First-principles data

According to LAK on r²SCAN geometries, an O atom (bonded to 1 In, 2 Ga and 1 Zn; to 1 In and 2 Ga without the defect; 2.90 Å from the defect) at interstitial H (charge -1; as H on metal; nearest metals In at 2.1 Å, In at 2.1 Å, Zn at 2.7 Å, Ga at 2.7 Å and In at 2.7 Å) in glassy InGaZnO$_{4}$ (remark: such values missed their lab check; a learned potential made the glass; usually not the lowest form at this charge; the sign means little, as η is near 1) has a quadrupole coupling C_Q of ¹⁷O of -3.70 MHz.